With r2SCAN, we obtain for AgCo₃CrSe₅ (space group Pm) a formation energy of -0.39 eV/atom.
With r2SCAN, we obtain for La₂Li₂O₁₀Ti₃ (space group I4/mmm) a formation energy of -3.35 eV/atom.
With r2SCAN, we obtain for EuPdSn₂ (space group Cmcm) a formation energy of -0.73 eV/atom.
With r2SCAN, we obtain for Be₃GeLi₂N₄ (space group R3m) a formation energy of -0.78 eV/atom.
Calculations on IrPTe (space group P2₁3) with r2SCAN+D4 yield a formation energy of -0.60 eV/atom.
With PBE, we obtain for Ta5C2S4 (space group P3m1) a formation energy of -0.89 eV/atom.
With rev-vdW-DF2, we obtain for TlHg2AuO4 (space group P-1) a formation energy of -0.41 eV/atom.
Calculations on Bi₂Cs₃La (space group Ibam) with r2SCAN yield a formation energy of -0.74 eV/atom.
With r2SCAN+U, we obtain for AlGaMnO₄ (space group Imma) a formation energy of -2.51 eV/atom.
With r2SCAN+rVV10, we obtain for Ag₂BaSnTe₄ (space group I222) a formation energy of -0.63 eV/atom.
Calculations on AuInSc (space group P-62m) (non-spin-polarized) with r2SCAN yield a formation energy of -0.74 eV/atom.
Calculations on CaO₆Sr₂W (space group Imm2) with r2SCAN yield a formation energy of -2.99 eV/atom.